- bixbyite In<sub>2</sub>O<sub>3</sub> (Ia-3), O self-interstitial next to a Hf-for-In substitution (O<sub>i</sub>–Hf<sub>In</sub>), charge 0, spin 1/2, on the In site with 6 O at a mean 2.19 Å, about C1 symmetry, nucleus: In with 6 O at 2.12 to 2.27 Å, 2.58 Å from the atom with the most spin: r²SCAN on HSE06 geometries (remark: this charge is never the stable one; the sign means little, as η is near 1) e²Qq/h of ¹¹⁵In -151 MHz